Calculated properties

According to RPBE//rev-vdW-DF2, N2 adsorbed on Ru(0001) precovered with 1.9 (EtCp) per nm² (1.59 nm² cell) (remark: the same calculation in rev-vdW-DF2 missed its lab check on clean surfaces; the clean surface's cell may differ in width) has a change in E_ads with respect to the pristine surface (positive = less strongly bound) of 0.14 eV.
According to PBEsol, wurtzite Al0.75Sc0.25N with Ca on 8.33% of the cation sites and Ti on 8.33% of the cation sites (stress-free, one quasi-random Al28Sc12Ti4Ca4N48 cell, single domain) (remark: not checked against measurements) has an elastic tensor component C11 of 268 GPa, an elastic tensor component C12 of 145 GPa, an elastic tensor component C13 of 127 GPa, an elastic tensor component C33 of 179 GPa and an elastic tensor component C44 of 89 GPa.
At the RPBE//r2SCAN+rVV10 level, the etch step (*O)3Si(CH3) + H2O(g) → (*O)2Si(CH3)(OH) + *OH (H2O breaking the Si-O back bond) on amorphous SiO2 with 4.1 Si-CH3 per nm² (at the Si that starts bonded to O at 1.62, O at 1.64, O at 1.67 and C at 1.85 Å, whose 1.62 Å bond breaks, 1.45 nm² cell) (remark: not checked against measurements; may include the release of crowding strain; one patch of a glass that a learned potential made; one site of one small amorphous model) shows a reaction energy ΔE_r (product relative to isolated reactants) of 0.47 eV.
At the r2SCAN with semicore states level, an O atom (bonded to 1 In and 3 Zn at 1.94 to 2.19 Å) in amorphous In-Zn oxide (In:Zn = 1:3) (defect-free, quenched sample 3) (remark: such values missed their lab check; a learned potential made the glass; the sign means little, as η is near 1) shows a ¹⁷O NMR quadrupolar coupling parameter C_Q of 1.05 MHz.
At the transition-state theory on rev-vdW-DF2//r2SCAN+rVV10 level, the reaction SiMe2(nOct)(NMe2) → SiMe2(nOct)* + NMe2* (SiMe2(nOct)(NMe2) = (dimethylamino)dimethyl(octyl)silane) on bare (110) face of molybdenum (cell footprint 1.54 nm², gas pressure set to 10 Pa) (remark: this method missed its lab check on sticking probabilities; crowded by its periodic images; the product can fall back, so it assumes a further step that takes 1 s; with estimated vibrations) shows a lg(r_net / s⁻¹) per site, competing pathways excluded, T = 150 °C of 4.2, a lg(r_net / s⁻¹) per site, competing pathways excluded, T = 250 °C of 4.0, a lg(r_net / s⁻¹) per site, competing pathways excluded, T = 350 °C of 1.6 and a lg(r_net / s⁻¹) per site, competing pathways excluded, T = 450 °C of -1.1.
At the PBEsol level, the band of the wag of SiH2 bonded to C and Si (mixed with the rock of CH3 bonded to Si; Si-C stretch of CH3 bonded to Si; one mode per cell) at the reacting site after the step SiH3CH3(g) → SiH2CH3* + H* (at an adatom and the nearest rest atom (bare Si and bare Si)) on clean Si(111)-2×2 with adatoms (1.5 nm² cell) (remark: not checked against measurements; the product may have lower forms; rough, from few k-points) shows an IR band intensity per simulation cell (sum over both field directions parallel to the surface) of 2.3 km/mol.
At the HSE06 level, ZrO₂:Zn (Pca2₁, 9.38% cation-site substitution, 4.69% of O sites vacant for charge balance) (fully relaxed (zero stress), one Zr₂₉Zn₃O₆₁ SQS realization, single ferroelectric domain, Voigt axes 1 ∥ long lattice vector and 3 ∥ P counted from fluorite) (remark: not checked against measurements) shows a piezoelectric stress constant e33 of -0.80 C/m2, a piezoelectric stress constant e31 of -1.03 C/m2, a piezoelectric stress constant e32 of -1.23 C/m2, a piezoelectric stress constant e15 of -0.22 C/m2 and a piezoelectric stress constant e24 of 0.52 C/m2.
At the LAK with a full core hole on r2SCAN geometries level, an O atom (neighbours In at 2.03 Å (which has 6 O), In at 2.07 Å (5 O), In at 2.08 Å (5 O)) in amorphous In-Ga-Zn-O (In:Ga:Zn = 4:2:3) (no defects, quench #1, broadening = 1 eV, energy calibrated to expt. ZnO peak) (remark: such values missed their lab check; a learned potential made the glass) shows an O K-edge absorption onset at a cross section of 0.25 Mb of 531.41 eV, a center of mass of the O K-edge XAS spectrum between 528 and 548 eV of 538.63 eV, an O K-edge NEXAFS peak position (1st of 3) of 533.0 eV, an O K-edge photoabsorption peak location (no. 2 of 3) of 537.9 eV and a photon energy at the 3rd of 3 O K-edge absorption maxima of 540.2 eV.
According to RPBE//rev-vdW-DF2, the bond-breaking step that turns adsorbed CNH₂ into adsorbed CNH plus hydrogen adatom on Hf/N-terminated HfN(100) (remark: not checked against measurements; the program warned about an electronic state) has an energy change of the surface reaction, each species adsorbed on its own of -1.11 eV.
According to harmonic transition-state theory on r2SCAN+rVV10//rev-vdW-DF2, dissociation of H from adsorbed SiH₂OC(CH₃)(CHC(CH₃)(O)), leaving SiHOC(CH₃)(CHC(CH₃)(O))* with H* also adsorbed, at Ir(211) (remark: the same calculation in rev-vdW-DF2 missed its lab check on barriers; the saddle is mainly another motion than the bond's breaking) has a log10 of the reverse rate coefficient in s⁻¹ per surface site at 300 °C, for unit coverages of the reacting species of -2.5.
According to transition-state theory on optB88-vdW//r2SCAN+rVV10, the reaction O-H* + Ru(tmm)(CO)3 → O-Ru(CO)3(tmm·H)* (Ru(tmm)(CO)3 = tricarbonyl(trimethylenemethane)ruthenium) at a full inhibitor layer of acetylacetone (enol) (bound by Hacac + OH* → C5H7O2* + H2O; 3.6 per nm²), less one molecule per cell, on amorphous Al₂O₃ with 7.2 OH per 100 Å² of surface (cell footprint 1.11 nm², gas pressure set to 10 Pa) (remark: not checked against measurements; an unconfirmed saddle; one patch of a glass that a learned potential made; the slab has a lower form; with estimated vibrations) has an Arrhenius activation energy of the reaction from the adsorbed state at 250 °C of 1.57 eV, a log10 of the forward rate constant from the adsorbed state (s⁻¹) at 250 °C of -3.2, a log k_b (base 10, backward reaction, s⁻¹) at 250 °C of 4.0 and a base-10 logarithm of the per-site forward rate in s⁻¹ at 250 °C, assuming no reverse reaction of -11.8.
According to LAK on r2SCAN geometries, an O atom (bonded to 2 In and 2 Ga; 3.97 Å from the defect) at interstitial H (charge -1; as H on metal; nearest metals In at 1.9 Å, In at 2.2 Å, In at 2.6 Å, In at 3.2 Å and In at 3.3 Å) in amorphous In-Ga-Zn-O (In:Ga:Zn = 10:1:1) (remark: such values missed their lab check; a learned potential made the glass; usually not the lowest form at this charge) has a ¹⁷O NMR quadrupolar coupling parameter C_Q of 1.67 MHz.
At the HSE06 on r2SCAN geometries level, an O atom (bonded to 3 Ga; 2.55 Å from the defect) at interstitial H (charge -1; as a hydroxyl; nearest metals In at 2.7 Å, In at 2.8 Å, In at 2.9 Å, Ga at 2.9 Å and Ga at 2.9 Å) in amorphous In-Ga-Zn-O (In:Ga:Zn = 2:1:1) (remark: such values missed their lab check; a learned potential made the glass; metals trap two of the electrons, and in HSE06 such forms are almost never as stable as charge +1; includes a lasting rearrangement of the glass; the sign means little, as η is near 1) shows a ¹⁷O NMR quadrupolar coupling parameter C_Q of 4.76 MHz.
At the RPBE//rev-vdW-DF2 level, the surface reaction CH₃CH₂CH₃* → CH₃CH₂CH₂* + H* on the Si-terminated PtSi(011) surface (axes b < a < c) (remark: the reactant is unbound in this method, so this means little) shows an activation energy (E_a) relative to the adsorbed reactant state of 1.45 eV.
At the r2SCAN+rVV10//rev-vdW-DF2 level, the Langmuir–Hinshelwood step RhF₅* + AlH₃F* → RhHF₅* + AlH₂F* on Rh(111) (remark: this method puts whole depositions too far uphill; a bond is so stretched that an adsorbate may be little more than its pieces; the slab's lower magnetic state isn't used) shows an energy change of the surface reaction, each species adsorbed on its own of 0.83 eV.
According to r2SCAN+rVV10, the reaction [CH3O3S]* + Hf(NMe2)4 → NMe2* + [CH3O3S]Hf(NMe2)3 (Hf(NMe2)4 = tetrakis(dimethylamido)hafnium) at a full inhibitor layer of methanesulfonic acid (bound by MeSO3H + NH2* → CH3SO3* + NH3; 3.4 per nm²), less one molecule per cell, on amorphous Si3N4 with 4.3 NH2 and 4.3 NH per nm² (1.16 nm² cell) (remark: not checked against measurements; its edge-sharing tetrahedra may be unusually reactive; one patch of a glass that a learned potential made; the slab has a lower form) has a reaction energy with the products still adsorbed, referenced to the separated reactants of -1.56 eV.